With PBEsol, we obtain for Ge5C3 (R3m) (on the lattice of Si5C3) a lowest optical phonon frequency at Γ (imaginary shown as negative) of -45.50 1/cm. With rVV10, we obtain for TiMoS4 (R3m) (-2.4% uniaxial strain along [1-100]) a lowest optical phonon frequency at Γ (imaginary shown as negative) of 28.95 1/cm. Calculations on PbSi7C8 (P-4m2) with PET-OMAD-S+D3(BJ) (machine-learned potential) yield a lowest optical phonon frequency at Γ (imaginary shown as negative) of 87.95 1/cm, an average κL at room temperature of 127.3 W/(m K), a κ_lat ⊥ c at room temperature of 179.8 W/(m K), a κL along the c axis at room temperature of 22.29 W/(m K) and a mean κ_lat of the monoisotopic crystal at room temperature of 142.1 W/(m K). With PBEsol, we obtain for ordered Sn0.5Si0.5O2 (I-4) (at 2.5 GPa) a lowest optical phonon frequency at Γ (imaginary shown as negative) of 136.0 1/cm. With r2SCAN, we obtain for Ta3CuZn2 (P4/mmm) a lowest optical phonon frequency at Γ (imaginary shown as negative) of 79.50 1/cm. Calculations on VRuCuAu (Pmmm) with PBEsol yield a lowest optical phonon frequency at Γ (imaginary shown as negative) of 83.06 1/cm. Calculations on Ba2PdCu (R3m) with HISS yield a lowest optical phonon frequency at Γ (imaginary shown as negative) of 52.09 1/cm. With r2SCAN, we obtain for IrAsS (P213) (on the lattice of IrSbS) a lowest optical phonon frequency at Γ (imaginary shown as negative) of 108.7 1/cm, a relative permittivity εr (electronic contribution, averaged over directions) of 15.34, a mean long-wavelength refractive index of 3.917 and a double refraction (ne − no) of 0.000. With LDA, we obtain for alpha-CO (P2_13) (at 1 GPa) a lowest optical phonon frequency at Γ (imaginary shown as negative) of -44.61 1/cm. Calculations on Ir5Ru3 (P4/mmm) with PBEsol yield a lowest optical phonon frequency at Γ (imaginary shown as negative) of 79.07 1/cm. With r2SCAN, we obtain for V5Mo2 (I4/mmm) (at 10 GPa) a lowest optical phonon frequency at Γ (imaginary shown as negative) of 35.58 1/cm. With HSE06, we obtain for stannite-type Cu2CdSiTe4 (ε_[100] = -2%, uniaxial) a lowest optical phonon frequency at Γ (imaginary shown as negative) of 44.49 1/cm. Calculations on K2Li2TiSe4 (C222) (+1.5% shear, axes [100] and [001]) with PBEsol yield a lowest optical phonon frequency at Γ (imaginary shown as negative) of 29.13 1/cm, a relative permittivity εr (electronic contribution, averaged over directions) of 4.497 and a mean long-wavelength refractive index of 2.121. With HSE06, we obtain for W2SnP (P4mm) a lowest optical phonon frequency at Γ (imaginary shown as negative) of 116.7 1/cm. Calculations on TaRuAl (P-62m) with SevenNet-0 (machine-learned potential) yield a lowest optical phonon frequency at Γ (imaginary shown as negative) of 48.69 1/cm. With PET-OMat-S (machine-learned potential), we obtain for Ru2CuPtO8 (Immm) (-1.5% biaxial strain in the (100) plane, other dimensions held) a lowest optical phonon frequency at Γ (imaginary shown as negative) of 84.72 1/cm.